DFT-PBEsol run on Ag5 Al2 [R3̄m, #166] finished: lowest zone-centre optic mode frequency (negative when imaginary) = 38.85 cm^-1
PET-OMat-S (machine-learned potential) run on Cr1 Ir5 [P4/mmm, #123] finished: lowest zone-centre optic mode frequency (negative when imaginary) = 79.34 cm^-1